Calculated properties

Ba₃ZnTiN₄ in P1̄, NM calculation
functional: r2SCAN meta-GGA
formation energy: -1.0 eV per atom

Li₄PbO₄ in Cmcm
functional: HSE06 hybrid DFT
theoretical band gap: 3.0 eV

TiNi in P31m
functional: r2SCAN meta-GGA
formation energy: -0.4 eV per atom
measured: TiNi (phase not stated): formation enthalpy = -15.9 kcal/mol (298 K)

Nb₁₂MoSn₃(101) slab in Pmmm
functional: r2SCAN meta-GGA
surface energy: 2.1 J/m²

Cs₄ScMg₃Mn₄Bi₈ in P4₂/mmc
functional: r2SCAN meta-GGA
bulk modulus: 19 GPa

Ga3Se4 in Pnma
functional: r2SCAN+rVV10
theoretical least direct gap: 1.29 eV

LiNd₂OsO₆ in P2₁/c
functional: r2SCAN meta-GGA
remark: 4f moments left out
magnetic moment: 0.0 μB per atom

BaSrHfTiO₆ in F4̄3m
functional: HSEsol
formation energy: -3.4 eV per atom

CsLiMgH₄ in P4/nmm
functional: r2SCAN meta-GGA
density: 2.67 g/cm³
energy above competing phases: 114 meV/atom
cohesive energy: 2.16 eV/atom

Mn₂HTeBr in C2
functional: r2SCAN+rVV10
density: 4.57 g/cm³
energy above competing phases: 175 meV/atom
cohesive energy: 3.09 eV/atom

Cd₄Sb₂O₉ in P3̄c1
functional: HSE06 hybrid DFT
theoretical band gap: 2.2 eV

SrSiN₂(010) slab in Cmce
functional: r2SCAN meta-GGA
surface energy: 0.7 J/m²